{"compound": "bare (111) surface of cubic bixbyite In₂O₃", "system": "S atom (in C2H5S; bonded to C, and to 2 In of the surface) of reacted EtSH (split into C2H5S (on In) and H (on O)), coverage 0.56 per nm²", "method": "r2SCAN on r2SCAN+rVV10 geometries", "remark": "other products may be lower", "Bader charge of S (ground state) [e]": -0.56, "Bader charge of S (with the core hole, counting its charge) [e]": -0.34, "adsorbate's gain of Bader electrons with the core hole (which overstates the charge transfer)": 0.40}
{"compound": "3C-SiC", "system": "Fe-for-C substitution (Fe_{C}), charge +1, 1 unpaired electron, Fe relaxed off the site, like an interstitial beside a vacancy, no free-carrier scattering, 1e20 defects/cm³", "method": "PBEsol (partly with r2SCAN force constants) + T-matrix and Boltzmann transport", "remark": "the same calculation in r2SCAN missed its lab check on dopants that give free carriers; the defect's scattering is probably a little low; leaves out scattering by the defect's spin or reorientation; may not be converged in the phonon mesh; from a small supercell, whose images affect the defect strongly; rough, as it relaxed to another structure than r2SCAN's; that move may be an artifact of one k-point; sensitive to a small gap between the defect's levels", "lattice thermal conductivity at 300 K (with only the defect's force-constant change) [W/(m K)]": 176}
{"compound": "single Cu atom on freestanding monolayer 1H-MoSe₂ with one Mo and its six coordinating Se atoms removed", "system": "where it lands", "method": "r2SCAN+rVV10", "Bader charge of Cu [e]": -0.10, "shortest Cu-Mo distance [Å]": 2.94}
{"compound": "otherwise H-passivated (110) surface of Si", "system": "band of the antisymmetric N-H stretch of NH2 bonded to Si (one mode per cell) at the reacting site after the step NH3(g) → NH2* + H* (at two bonded surface atoms (bare Si and bare Si)), 1.3 nm² cell", "method": "r2SCAN+rVV10", "remark": "not checked against measurements; this method's intensities are noisy on Si and Ge, and weak ones by twofold or more; the product may have lower forms", "infrared intensity (per cell, field normal to the surface) [km/mol]": 0.0}
{"compound": "Ni₂Si", "space_group": "Pnma, No. 62", "system": "Fᵢ migration, in the fastest direction, along [010]", "method": "r2SCAN + harmonic transition-state theory", "remark": "not checked against measurements; most of the impurity would be trapped at vacancies, so a measured diffusivity would be lower", "log10 of the diffusivity in m²/s (100 °C)": -11.8, "log10 of the diffusivity in m²/s (400 °C)": -9.7, "log10 of the diffusivity in m²/s (800 °C)": -8.7, "activation energy of diffusion (Arrhenius slope at 400 °C) [eV]": 0.36, "log10 of the diffusion prefactor D0 in m²/s (400 °C)": -7.0}
{"compound": "monoclinic HfO₂", "system": "N–Al complex (N_{O}–Al_{Hf}), in its lowest form at each charge", "method": "DFT-r2SCAN", "remark": "not checked against measurements", "relaxation volume (charge +2, Fermi level at the valence band top) [Å³]": -1.5, "relaxation volume (charge +2, Fermi level at the conduction band bottom) [Å³]": 0.2, "slope of the formation energy with tensile biaxial strain in the (001) plane (charge +2, Fermi level at the valence band top) [meV/%]": -76, "slope of the formation energy with tensile strain under uniaxial stress along [100] (charge +2, Fermi level at the valence band top) [meV/%]": -29}
{"compound": "α-Al₂O₃", "system": "vacancy–F complex (V_{Al}–F_{O}), charge -1, spin 1/2, about C1 symmetry, nucleus: Al with 6 O at 1.83 to 1.99 Å, 1.93 Å from the atom with the most spin", "method": "DFT-HSE06", "remark": "the isotropic part lacks core polarization", "isotropic ²⁷Al hyperfine coupling a [MHz]": -23.6, "axial ²⁷Al hyperfine coupling b (A∥ = a + 2b) [MHz]": 1.24}
{"compound": "aqueous cleavage of the Si-C bond of Si(OH)3-CH2NH2 (a cluster model of a low-k film, as made or after a plasma) by HF2⁻", "system": "3 further explicit waters, etchant at 1 mol/L, associative path", "method": "DLPNO-CCSD(T)/CBS//B3LYP-D4 plus ωB97M-V/SMD solvation", "remark": "this method missed its lab check; the change with temperature is unreliable; B3LYP-D4 and ωB97M-V disagree, so the saddle may be misplaced", "log10 of the Eyring rate per bond in s⁻¹ (80 °C, 1 mol/L of etchant)": -2.7}
{"compound": "gas-phase reaction Hf(CH3O)(MeCp)2(CH3) + Si(OH)(NH2)3 → Hf(OSi(NH2)3)(MeCp)2(CH3) + CH3OH", "system": "second reactant: a molecular model of a silanol on nitride; surface modeled: silicon nitride", "method": "PW6B95-D3(BJ)//ωB97X-D3(BJ)", "remark": "not checked against measurements", "reaction enthalpy at 298 K [kJ/mol]": -27.8}
{"compound": "wurtzite GaN", "space_group": "P63mc", "system": "interstitial Co, charge +1, spin 1, about C3v symmetry, nucleus: N with 4 Ga at 1.94 to 2.06 Å and 1 Co at 2.13 Å, 2.13 Å from the atom with the most spin, mean of 3 alike", "method": "DD-PBE0 on HSE06 geometries", "isotropic ¹⁴N hyperfine coupling a [MHz]": 6.18, "axial ¹⁴N hyperfine coupling b (A∥ = a + 2b) [MHz]": 0.91, "quadrupole coupling eQVzz/h of ¹⁴N [MHz]": 0.62, "net spin on the atom (in its Voronoi cell) [electrons]": 0.014}
{"compound": "N–O bond scission of NO* to N* + O* over the Al termination of RuAl(100)", "method": "RPBE//rev-vdW-DF2", "activation barrier from the adsorbed reactant [eV]": 0.03}
{"compound": "tetragonal rutile SnO₂", "system": "Al-for-Sn substitution (Al_{Sn}), charge 0, spin 1/2, about C2v symmetry, nucleus: Sn with 6 O at 2.06 to 2.09 Å, 4.86 Å from the atom with the most spin, mean of 4 alike", "method": "r2SCAN on HSE06 geometries", "net spin on the atom (in its Voronoi cell) [electrons]": 0.000}
{"compound": "La-doped t-Hf₀.₅Zr₀.₅O₂ (P42/nmc) with 6.25% cation substitution, 1.56% charge-compensating and 3.12% uncompensated O vacancies per O site", "system": "stress-free, one quasi-random Hf15Zr15La2O61 cell", "method": "DFT (LDA)", "remark": "the same calculation in r2SCAN+rVV10 missed its lab check; the tetragonal cell is distorted, and is tetragonal only on average", "mean static permittivity (at fixed strain)": 34.1, "lowest principal static permittivity (at fixed strain)": 24.5, "middle principal static permittivity (at fixed strain)": 34.3, "highest principal static permittivity (at fixed strain)": 43.6}
{"compound": "(101) face of alpha-cristobalite SiO₂ carrying 4.9 hydroxyls per square nanometre as single silanols", "system": "Hf atom (in C4H14HfN3; bonded to 3 N, and to 2 O of the surface) of the adsorbed product of the step O-Hf(C5H5)(NMe2)2* + NH3 → O-Hf(NH2)(NMe2)2* + CpH (earlier: HfCp(NMe2)3 binds at O-H and loses NMe2 as HNMe2), coverage 0.61 per nm²", "method": "HSE06 ΔSCF on r2SCAN+rVV10 geometries", "remark": "not checked against measurements; the product may have lower forms; less sure for a transition metal in a compound", "core-level Hf 4f7/2 binding-energy shift (relative to Hf bonded to 3 N and 5 C in gaseous HfCp(NMe2)3) [eV]": 0.69}
{"compound": "L10 PtCd", "system": "r2SCAN structure", "method": "r2SCAN+SOC", "ballistic conductance per area (across the (001) plane) [×10¹⁵ S/m²]": 0.734, "ballistic conductance per area (across the (100) plane) [×10¹⁵ S/m²]": 0.632, "ballistic conductance per area (across the (110) plane) [×10¹⁵ S/m²]": 0.572, "ballistic conductance per area (across the (101) plane) [×10¹⁵ S/m²]": 0.644, "ballistic conductance per area (across the (111) plane) [×10¹⁵ S/m²]": 0.614}
{"compound": "InGaZnO₄", "space_group": "P2/m, No. 10", "system": "vacancy–Si complex (V_{In}–Si_{Ga}), Ga and Zn ordered in rows, charge -2, on the In site with 6 O at 2.15 to 2.21 Å, atom: Si with 4 O at 1.62 to 1.68 Å, part of the defect", "method": "PBEsol ΔSCF on r2SCAN geometries", "remark": "such values missed their lab check; the frozen core may make Si's shifts 10 to 20% too large", "core-level Si 2p binding-energy shift (relative to Si on Ga's site at charge +1) [eV]": -0.99}
{"compound": "α-AlF₃ (112̄0) surface", "system": "reaction Al(acac)* + F* + Sn(acac)2(g) → Al(acac)2* + SnF(acac)(g) at a top Al atom (originally bonded to 5 F), 1.39 nm² cell", "method": "ωB97M-V//r2SCAN+rVV10", "remark": "not checked against measurements; a state may be metastable", "reaction energy of the ligand's uptake [eV]": -0.62}
{"compound": "single Bi atom on freestanding 1T-SnS₂ monolayer with two S vacancies at nearest sites on opposite faces", "method": "HSE06+rVV10 on r2SCAN+rVV10 geometries", "remark": "the same calculation in r2SCAN+rVV10 missed its lab check", "binding energy (at its deepest site, against the free atom, positive if bound) [eV]": 2.09, "energy relative to the free atom (at the transition state for passing through) [eV]": -0.07, "energy relative to an adatom on the pristine sheet (at its deepest site) [eV]": -1.18, "energy relative to an adatom on the pristine sheet (at the transition state for passing through) [eV]": 0.84}
{"compound": "non-crystalline In–Ga–Zn oxide with [In]:[Ga]:[Zn] = 4:1:1", "system": "In atom (bonded to 5 O; 2.48 Å from the defect) at interstitial H (charge -1; as H on metal; nearest metals In at 1.8 Å, In at 2.5 Å, In at 2.9 Å, Zn at 3.3 Å and Zn at 3.5 Å)", "method": "HSE06 on r2SCAN geometries", "remark": "such values missed their lab check, which had only other elements; a learned potential made the glass; usually not the lowest form at this charge; includes a lasting rearrangement of the glass", "quadrupole coupling C_Q of ¹¹⁵In [MHz]": 357}
{"compound": "electron-induced ion-pair dissociation of gaseous SnCl₃(OSiH₃) into the SnCl₃⁻ anion and a rearranged SiH₃O⁺ cation", "method": "ωB97M-V//ωB97X-D3(BJ)", "remark": "not checked against measurements", "thermochemical threshold energy at 0 K [eV]": 5.82}
{"compound": "dissociative attachment of a free electron to SO₂Cl (gas phase, products SO₂⁻ and Cl)", "method": "B2GP-PLYP-D3(BJ)//ωB97X-D3(BJ)", "remark": "not checked against measurements", "thermochemical threshold energy at 0 K [eV]": -0.78}
{"compound": "B3 AlSb", "system": "Y-for-Al substitution (Y_{Al})", "method": "DD-RSH-CAM", "remark": "this charge state isn't settled", "distance from the Y atom to its nearest neighbour, Sb (charge +2) [Å]": 3.00, "displacement of the Y atom from the lattice site (charge +2) [Å]": 1.21, "distance from the Y atom to its nearest neighbour, Sb (charge +1) [Å]": 2.93, "displacement of the Y atom from the lattice site (charge +1) [Å]": 0.81, "distance from the Y atom to its nearest neighbour, Sb (charge 0) [Å]": 2.91, "displacement of the Y atom from the lattice site (charge 0) [Å]": 1.96}
{"compound": "gaseous LaCl", "system": "name: lanthanum monochloride", "method": "ωB97M-V//ωB97X-D3(BJ)", "remark": "a ground state's spin is unsure; spin-contaminated; not a one-electron transition, so may not be a spectrum's first strong band", "vertical ionization energy [eV]": 5.64}
{"compound": "anti-CdI2-type Ti2O", "space_group": "P-3m1", "system": "r2SCAN structure", "method": "DFT-HSE06", "ballistic conductance per area (across the (0001) plane) [×10¹⁵ S/m²]": 0.591, "ballistic conductance per area (across the (10-10) plane) [×10¹⁵ S/m²]": 0.407, "ballistic conductance per area (across the (11-20) plane) [×10¹⁵ S/m²]": 0.395, "ballistic conductance per area (across the (10-11) plane) [×10¹⁵ S/m²]": 0.441}
{"compound": "intermediate in the gas-phase exchange of ligands between MoBr₄ and Al(CH₃)₂Cl to give MoBr₃Cl and Al(CH₃)₂Br", "system": "triplet, with both the old and the new bonds", "method": "ωB97X-D3(BJ)", "Al-Br distance (bond that the reaction forms) [Å]": 2.52, "Al-Br Mayer bond order (bond that the reaction forms)": 0.44}
{"compound": "gas-phase reaction cyclo[CH2CH2CH2CH2CHCH] → cyclo[CH2CH2CH2CHCHCH] + H", "method": "a collision-limit estimate on ωB97M(2)//PBE0-D3(BJ) with Lindemann falloff", "remark": "not checked against measurements", "log10 of an upper bound on the rate constant in s⁻¹ (300 °C, in 100 Pa of N2)": -15.2}
{"compound": "non-crystalline In–Ga–Zn oxide with [In]:[Ga]:[Zn] = 10:1:1", "system": "O atom (neighbours In at 2.09 Å (which has 5 O), In at 2.15 Å (5 O), In at 2.31 Å (5 O), In at 2.51 Å (5 O); 2.47 Å from the defect) at an O vacancy (charge +2; the missing O was bonded to 4 In; nearest metals In at 2.2 Å, In at 2.5 Å, In at 2.6 Å, In at 2.6 Å and In at 3.7 Å), 1 eV broadening, energy scale calibrated to ZnO's measured peak", "method": "LAK with a full core hole on r2SCAN geometries", "remark": "such values missed their lab check; a learned potential made the glass", "onset of the O K-edge absorption (where the cross-section reaches 0.25 Mb) [eV]": 531.18, "centroid of the O K-edge absorption (over 528 to 548 eV) [eV]": 538.02, "peak energy of the O K-edge absorption (1st of 3 peaks) [eV]": 533.1, "peak energy of the O K-edge absorption (2nd of 3 peaks) [eV]": 537.3, "peak energy of the O K-edge absorption (3rd of 3 peaks) [eV]": 545.4}
{"compound": "H interstitial in an amorphous In-Zn mixed oxide (In:Zn = 1:3 by moles of metal)", "system": "153-atom sample no. 7", "method": "HSE06 (relaxed in HSE06)", "remark": "a learned potential made the glass; not checked against measurements; the RPA puts such levels lower in energy", "transition level below conduction band (+1/-1, between each charge's most stable site, counting only the hydride at -1) [eV]": -1.17, "transition level below conduction band (+1/-1, between each charge's most stable site) [eV]": -0.94}
{"compound": "zincblende CdTe", "space_group": "F4̄3m, No. 216", "system": "Pt-for-Cd substitution (Pt_{Cd})", "method": "DD-RSH-CAM", "emission width at 300 K (hole capture at charge -1) [eV]": 0.20}
{"compound": "gas-phase dissociative ionization e⁻ + SiH(NMe2) → Si(NMe2) + H⁺ + 2 e⁻", "method": "CCSD(T)//ωB97X-D3(BJ)", "remark": "not checked against measurements", "thermochemical threshold energy at 0 K [eV]": 16.82}
{"compound": "single Ru adatom on a 1-ML pseudomorphic Pd overlayer on Cu(100)", "method": "transition-state theory on PBEsol with r2SCAN+rVV10's prefactor", "remark": "not checked against measurements; the adatom is metastable, as it's lower once it enters or rearranges the surface; the adatom is partly embedded, or the surface buckles under it; probably depends on the cell's size; the added element's arrangement is assumed", "rate per path of hopping in the easiest direction (25 °C) [s⁻¹]": 14, "rate per path of hopping in the easiest direction (100 °C) [s⁻¹]": 2700, "rate per path of hopping in the easiest direction (250 °C) [s⁻¹]": 1.1e+06, "rate per path of hopping in the easiest direction (400 °C) [s⁻¹]": 3.1e+07}
{"compound": "gas-phase silylation SiH(N(CH3)2)3 + SiH4 → CH3N(CH3)SiH(SiH3)N(CH3)CH3 + HN(CH3)2", "method": "PBE0-D3(BJ)//ωB97X-D3(BJ)", "remark": "not checked against measurements", "activation enthalpy at 298 K (from separated reactants, singlet path) [kJ/mol]": 162.7}